First-principles data

Task: estimate the r2SCAN+rVV10 result for Ba2NpSnS6 (P21/c).
Answer: m(Np) 2.89 Bohr magnetons

Q: What does r2SCAN+U give for KMnCrF$_6$ (P-31c)?
A: The m(Mn) is 4.28 Bohr magnetons, the m(Cr) is 2.43 Bohr magnetons and the m(F) is 0.04 Bohr magnetons.